Calculated properties

intermetallic Ba₂SrAu (space group #38) by r²SCAN => calculated band gap 0.00 eV
Pd₂RbCs₃TeSe₃ (space group #1) by vdW-DF3-opt2 => calculated band gap 0.79 eV
tantalum ruthenium phosphide (TaRuP) (space group #216), on the lattice of TaRuAs by LDA => calculated band gap 0.52 eV
zinc gallium oxide (Zn₂Ga₂O₅) (space group #160), +3% biaxial strain in the (10-10) plane by r²SCAN => calculated band gap 1.48 eV
Sc4Se3STe2 (space group C2), -1% biaxial strain in the (010) plane by HSE03+SOC => calculated band gap 1.10 eV
β-TiAl₂O₅ (space group #63), -2.4% uniaxial strain along [010] by B1WC => calculated band gap 4.51 eV
Cd₄K₂Cs₂AsP₃ (space group #8), at 2 GPa by BLYP+D3(BJ) => calculated band gap 0.36 eV
Mg2GeO4 (space group Fddd) by r2SCAN+D3(BJ) => calculated band gap 4.00 eV [lab value: Mg2GeO4 (spinel, Fd-3m): optical gap = 5.1 eV (film, spectroscopic ellipsometry)]
magnesium copper sulfide (MgCu₂S₂) (space group #166), on the lattice of MgCu2Se2 by revTPSS => calculated band gap 0.19 eV
calcium aluminum tantalum oxide (Ca₂AlTaO₆) (space group #225), on the lattice of Sr2AlTaO6 by HSE => calculated band gap 5.13 eV
lithium silver aluminum sulfide (LiAgAl₂S₄) (space group #82) by r2SCAN+D3(BJ) => calculated band gap 3.35 eV
intermetallic TaNiIr₂ (space group #119) by HSE12s => calculated band gap 0.00 eV